DFT results

Task: estimate the r2SCAN meta-GGA result for MgAuZn₃ in P2₁/m.
Answer: ρλ along the worst axis 13.8 ×10⁻¹⁶ Ω m²

Task: estimate the r²SCAN+U result for BaTi₂Nb₂O₆ in P4/mmm.
Answer: incompressibility 195 GPa

Task: estimate the r2SCAN meta-GGA result for Ti₆CrGa₂ in P6̄2m.
Answer: principal component of the electric field gradient at the chromium site 3.80 ×10²¹ V/m², asymmetry parameter η of the Cr EFG tensor 0.10, Cr NQCC (absolute value) 13.8 MHz, highest NQR transition frequency for Cr 6.91 MHz, principal component of the electric field gradient at the gallium site 10.0 ×10²¹ V/m² and asymmetry parameter η of the Ga EFG tensor 0.04

Q: What does r²SCAN+rVV10 give for Hg2NbF6 in P-31m?
A: The density of states at the Fermi energy including spin-orbit interaction is 0.06 per eV per atom.